Simulation summary

Calculations on C8H10BrNO [P-1] with SevenNet-0+D3(BJ) (machine-learned potential) yield a formation energy of -0.33 eV per atom.
With PBEsol, we obtain for tetragonal C2Mn6O [P4_2/mnm] a volume of 9.8 Å³ per atom.
Calculations on trigonal Al4CuNi [P3m1] ((10-10) plane strained biaxially by -3%, remaining dimensions unchanged) with EAM (force field) yield an energy relative to the unstrained cell of 15.71 meV/atom and a mean in-plane stress, positive in tension of -5.549 GPa.
With r2SCAN, we obtain for HfNb2Ta6C6 [Immm] a density of states within about 0.4 eV of the Fermi level of 0.412 states/eV per atom.
With r2SCAN+rVV10, we obtain for tetragonal GeNi3Te4 [I-42m] a calculated band gap of 0.00 eV.
Calculations on Hf3Zr3PtSb2 [P-62m] (+1% biaxial strain in the (0001) plane) with MS-B86bl yield a density of states within about 0.2 eV of the Fermi level of 0.552 states/eV per atom, an energy relative to the unstrained cell of 3.022 meV/atom and a mean in-plane stress, positive in tension of 2.310 GPa.
Calculations on cubic AlCo2Si [Fm-3m] (ferromagnetic (110) sheets with alternating magnetization) with rVV10 yield a volume of 11.1 Å³ per atom.
Calculations on trigonal Ga2Mg2S5 [P-3m1] (+1% (0001) biaxial strain) with r2SCAN+D3(BJ) yield a volume of 20.1 Å³ per atom.
Calculations on tetragonal NiPt2Ti [I4/mmm] with LDA yield a calculated band gap of 0.00 eV.
With PBEsol+SOC, we obtain for monoclinic BaLa2O6Sr3 [C2] a density of states within about 0.4 eV of the Fermi level of 0.258 states/eV per atom.
With PBEsol, we obtain for L12 AgCu3 [Pm-3m] a volume of 12.8 Å³ per atom.
With PBEsol, we obtain for ThS [Fm-3m] (remark: doubtful) a mean Fermi velocity of 5.383 10⁵ m/s.
With PBEsol, we obtain for triclinic Ag3AuSb4Te4 [P1] (Cm atomic arrangement) a lattice constant a of 4.472 Å, a lattice constant b of 7.486 Å, a lattice constant c of 10.37 Å, a density of 7.938 g/cm³ and a mean distance to the nearest neighbour of 2.789 Å.
With r2SCAN+SOC, we obtain for hexagonal FeGa6Ge2 [P-62m] (using the FeAl6Ge2 cell parameters) a density of states within about 0.2 eV of the Fermi level of 0.284 states/eV per atom.
With rigid-ion Morse (force field), we obtain for cubic BaTiO3 [Pm-3m] (-0.8% biaxial strain in the (001) plane) an energy relative to the unstrained cell of 1.094 meV/atom and a mean in-plane stress, positive in tension of -1.728 GPa.
With MS0, we obtain for Nb3MoRu2 [P4/mmm] (+1.5% uniaxial strain along [001]) a reflectance at 589 nm of 63.31 %, a refractive index at 589 nm of 4.408, an extinction coefficient at 589 nm of 4.337, a refractive index at 193 nm of 0.964 and an extinction coefficient at 193 nm of 3.136.
With PET-OMAD-S (machine-learned potential), we obtain for monoclinic As3CuSn2 [Cc] (remark: without LO-TO splitting) a highest zone-center phonon of 251 cm⁻¹.
With PET-OMat-S (machine-learned potential), we obtain for hexagonal CoCrGe [P-62m] a shear modulus (Hill average) of 67.28 GPa, a Young's modulus (Hill average) of 174.3 GPa, an elastic constant C11 of 217.0 GPa, an elastic constant C12 of 83.82 GPa, an elastic constant C13 of 117.8 GPa and an elastic constant C33 of 205.1 GPa.
With HSE06+D3, we obtain for monoclinic C3H9ClSi [P2_1/m] (under 8 GPa) a calculated band gap of 7.46 eV.
With HSE06, we obtain for PtSbS [P213] a volume of 19.9 Å³ per atom.
Calculations on monoclinic AgCu2Ru [P2/m] with PBEsol yield a mean distance from the Ru site to its 12 nearest neighbours of 2.668 Å.
Calculations on orthorhombic Cr2N4TiV [Pmm2] (under 3 GPa) with r2SCAN (remark: doubtful) yield a density of states within about 0.2 eV of the Fermi level of 0.274 states/eV per atom, a spin polarisation near the Fermi level of -78.14 % and a largest spin moment on one atom of 2.537 μB.
Calculations on Na2InBiCl6 [R3] with rSCAN yield an electron effective mass of 1.72 electron masses.
Calculations on tetragonal BeMg3S4 [I-42m] with mTASK yield an electron effective mass of 0.43 electron masses.